Calculated properties

Compound, Symmetry, System, Method, Result
Fe2VAl, Fm-3m, compare: elements, LDA, LDA equilibrium volume 10.89 Å3/atom; LDA-calculated formation enthalpy ΔHf at 0 K -0.459 eV per atom
In3AsTe3, Cm, -, r²SCAN+rVV10, theoretical bandgap energy 0.11 eV
La2Mo4O15, P-1, no spin, r2SCAN, shear modulus μ 19.5 GPa; Young's modulus of elasticity 52.4 GPa
Hf2MoIr, Fm-3m, -, r2SCAN, heat of formation -0.64 eV per atom